Zn at an interstitial site in LuTa3O9 (space group #11) was studied in r²SCAN, against HSE06's band edges, where its defect's deepest level, from the nearer band edge equals 0.21 eV.

α-Co2P2O7 (space group #14) was studied in r²SCAN+U, where its bulk modulus equals 131 GPa.

The (100) facet of Zn2Sn2As3P (space group #5) was studied in r²SCAN+rVV10 (remark: may be polar), where its surface energy equals 1.09 J/m².

Within the study of adsorption in BEEF-vdW (on RPBE's structures), the (10-14) facet of HfZrN2 (space group #166) is found to have a spread of the adsorption energy of O over BEEF-vdW's ensemble of 0.38 eV.